With r²SCAN+rVV10, we obtain for Hg11O4I2BrCl in P1 a density of 9.37 g cm⁻³, a decomposition energy (negative if stable) of -9 meV atom⁻¹ and a cohesive energy of 1.70 eV atom⁻¹.
With r²SCANh, we obtain for CsCa<sub>7</sub>W<sub>8</sub>O<sub>31</sub>F in P1, No. 1 a computed band gap of 5.0 eV.
Calculations on Sr<sub>3</sub>Pu<sub>2</sub>O<sub>7</sub> in Cmc2<sub>1</sub>, No. 36 with HSE06 yield a computed band gap of 2.8 eV.
Calculations on the (001) surface of KBa3(CN2)(N3)F4 in Cmme with r²SCAN+rVV10 yield an ionization potential (semilocal DFT) of 2.23 eV and an E<sub>vac</sub> − E<sub>CBM</sub> (semilocal DFT) of -1.16 eV.
Calculations on C54 titanium digermanide in Fddd, No. 70 with r²SCAN+rVV10 yield a magnetic moment per atom of 0.0 μ_B/atom.
With r²SCAN, we obtain for NaSr<sub>2</sub>Si<sub>2</sub>PN<sub>6</sub>(100) surface in P2<sub>1</sub>/c, No. 14 a surface formation energy of 0.3 J m⁻².
Calculations on MgHg<sub>2</sub>ZnGa<sub>6</sub>As<sub>6</sub>Se<sub>4</sub> in Pm, No. 6 with r²SCAN+rVV10 yield an E<sub>form</sub> of -0.5 eV atom⁻¹.
With r²SCAN, we obtain for TaOsIr<sub>2</sub> in Cmcm, No. 63 a magnetic moment per atom of 0.0 μ_B/atom.
Calculations on Pd<sub>2</sub>AuGa in P4/mbm, No. 127 with r²SCAN yield a K<sub>0</sub> of 157 GPa.
Calculations on Ce2Y4Zr3O14Cl2F2 in P-3m1 with r²SCAN+rVV10 yield a V/N of 14 Å³/atom.
Calculations on the (10-10) surface of CuTaO3 in R-3c with r²SCAN+rVV10 yield a surface formation energy of 1.0 J m⁻².
With r²SCAN+rVV10, we obtain for W<sub>2</sub>MoCl<sub>6</sub> in Cmce, No. 64 a density of 5.06 g cm⁻³, a decomposition energy (negative if stable) of 11 meV atom⁻¹ and a cohesive energy of 4.41 eV atom⁻¹.
Calculations on MnFe<sub>4</sub>Co<sub>6</sub>Si in Immm, No. 71 with a learned potential, quasi-harmonic to first order, on a structure that the potential relaxed and DFT didn't yield a linear thermal expansion coefficient α<sub>c</sub> at 300 K calculated with a machine learning interatomic potential of 9.1 10⁻⁶/K.
Calculations on Hg<sub>4</sub>Ti<sub>6</sub>Ta<sub>4</sub>O<sub>25</sub> in P2/c, No. 13 with r²SCAN+U (remark: the crystal is unstable) yield an O<sub>2</sub> release energy of 1.38 eV per molecule.
With r²SCAN, we obtain for Cu<sub>2</sub>ReO<sub>5</sub> in P-1, No. 2 (remark: the magnetic order is undecided) a magnetic moment per atom of 0.1 μ_B/atom.
With r²SCAN, we obtain for Li6MgZnP in P3m1 a magnetic moment per atom of 0.0 μ_B/atom.